We ran LAK on r2SCAN geometries on an O atom (bonded to 1 In, 1 Ga and 1 Zn; 3.83 Å from the defect) (the higher in coupling of 2 such) at an O vacancy (charge +2; the missing O was bonded to 2 In and 1 Zn; nearest metals Zn at 2.0 Å, In at 2.5 Å, In at 2.6 Å, Zn at 2.8 Å and Zn at 3.0 Å) in a-InGaZnO4 (cooling rate 270 K/ps) (remark: such values missed their lab check; a learned potential made the glass; includes a lasting rearrangement of the glass) and found that its nuclear quadrupole coupling constant C_Q of ¹⁷O is 4.60 MHz.
We ran r²SCAN on an O atom (bonded to 1 In and 2 Ga at 1.84 to 2.29 Å) in amorphous InGaO_x (In/Ga = 3/1) (non-defective cell, melt-quench realization 4) (remark: such values missed their lab check; a learned potential made the glass) and found that its nuclear quadrupole coupling constant C_Q of ¹⁷O is 5.74 MHz and its asymmetry parameter η of the electric field gradient tensor is 0.26.
We ran LAK on r2SCAN geometries on an O atom (bonded to 2 Ga and 1 Zn at 1.82 to 2.05 Å) (the lower in coupling of 2 such) in amorphous GaZnO_x (Ga/Zn = 5/1) (non-defective cell, melt-quench realization 2) (remark: such values missed their lab check; a learned potential made the glass) and found that its nuclear quadrupole coupling constant C_Q of ¹⁷O is 5.11 MHz.
When an O atom (bonded to 2 In and 2 Zn; 2.84 Å from the defect) at an O vacancy holding one H (charge +1; as H on metal; the missing O was bonded to 4 Zn; nearest metals Zn at 1.7 Å, Zn at 2.0 Å, Zn at 2.4 Å, Zn at 2.6 Å and Zn at 3.4 Å) in amorphous InZnO_x (In/Zn = 1/3) is calculated with LAK on r2SCAN geometries (remark: such values missed their lab check; a learned potential made the glass; includes a lasting rearrangement of the glass), the nuclear quadrupole coupling constant C_Q of ¹⁷O is -2.67 MHz.